Computed values

We ran PBEsol on the (100) surface plane of tetragonal WRu3 intermetallic in I4/mmm (9.5-Å-thick slab) and found that its work function Φ is 4.83 eV.

We ran HSE06 on a Heusler InAu2Gd(110) slab (4.9-Å-thick slab) and found that its work function Φ is 3.76 eV.

We ran r²SCAN on the (10-10) surface plane of hexagonal Zr6AlAs2 (zirconium aluminum arsenide) in P-62m (12.7-Å-thick slab) and found that its work function Φ is 3.45 eV.

We ran r²SCAN on the (11-20) surface plane of trigonal Ir3Si2 (iridium silicide) in P-3m1 (6.0-Å-thick slab) and found that its work function Φ is 5.09 eV.

We ran HSE06 on the (100) surface plane of tetragonal NpPd2Si2 (neptunium palladium silicide) in I4/mmm (4.0-Å-thick slab) (remark: not the ground state) and found that its work function Φ is 4.24 eV.

When the (001) surface plane of tetragonal Pt2NiCu3 intermetallic in I4_1/amd (11.0-Å-thick slab) is calculated with optPBE-vdW, the work function Φ is 5.45 eV.

We ran HSE06 on a two-dimensional crystal of monoclinic FeCoTe4 (iron cobalt telluride) in P2/m (1 monolayer) and found that its work function Φ is 5.21 eV.

When a film, in (100) orientation, of Y2IrSi2 (yttrium iridium silicide) (film thickness ~13 Å, plane indexed on the ordered lattice) is calculated with HSE06, the work function Φ is 3.45 eV.

We ran r²SCAN on a tetragonal U2SbN2(100) slab in I4/mmm (3.8-Å-thick slab) and found that its work function Φ is 4.15 eV.

We ran r²SCAN on a (10-10) film of Ti2NiAl3 (about 9 Å thick (on the ordered crystal's own axes), with Si for the outermost Al) (remark: doubtful) and found that its work function Φ is 4.05 eV.

We ran PBEsol on the (101) surface plane of tetragonal Hf2Ge (hafnium germanide) in I4/mcm (4.1-Å-thick slab) and found that its work function Φ is 3.84 eV.

We ran vdW-DF3-opt1 on a film, in (001) orientation, of CdSn4Se5 (cadmium tin selenide) (slab thickness ca. 15 Å, Miller indices {100} referred to the underlying cubic lattice) and found that its work function Φ is 4.42 eV.

We ran r²SCAN on a L21 AlNi2Ta(110) slab (8.4-Å-thick slab) and found that its work function Φ is 4.51 eV.

We ran PBEsol on the (110) surface of NbP2 in C2/m (9.0 Å film) and found that its work function Φ is 5.02 eV.

When a film, in (110) orientation, of Cr4Al intermetallic (slab thickness ca. 9 Å, Miller indices {310} in the underlying cubic lattice, Mn substitution at the outermost Cr positions) is calculated with SOGGA (remark: doubtful), the work function Φ is 4.39 eV.

When the (110) surface plane of orthorhombic MgCoAs (magnesium cobalt arsenide) in Pnma (8.4-Å-thick slab) is calculated with PBEsol, the work function Φ is 4.12 eV.

When the (110) surface plane of monoclinic K2OsBr6 (potassium osmium bromide) in C2/m (17.6-Å-thick slab) is calculated with PBEsol, the work function Φ is 5.20 eV.

We ran PBEsol on the (10-10) surface plane of hexagonal TiPdIn intermetallic in P6_3/mmc (8.0-Å-thick slab) and found that its work function Φ is 4.85 eV.

When an orthorhombic Al3Cu2NiHfSc2(010) slab in Amm2 (6.0-Å-thick slab) is calculated with HSE06, the work function Φ is 3.51 eV.

When the (101) surface plane of tetragonal SrSc2In3 intermetallic in P4/mmm (3.5-Å-thick slab) is calculated with HSE06, the work function Φ is 3.47 eV.

When the (010) surface plane of orthorhombic Sr2CaGa2Ge2 (strontium calcium gallium germanide) in Immm (6.9-Å-thick slab) is calculated with r²SCAN+SOC, the work function Φ is 3.41 eV.

We ran HISS on the (110) surface plane of cubic TaCoNiAl intermetallic in F-43m (8.3-Å-thick slab) and found that its work function Φ is 4.51 eV.

We ran HSE06 on the (10-10) surface plane of trigonal Ti3Pd4In2 intermetallic in P-3m1 (11.5-Å-thick slab) and found that its work function Φ is 4.08 eV.

We ran LDA on the (110) surface plane of tetragonal Ca2AuGa intermetallic in P4/mmm (7.6-Å-thick slab) and found that its work function Φ is 2.87 eV.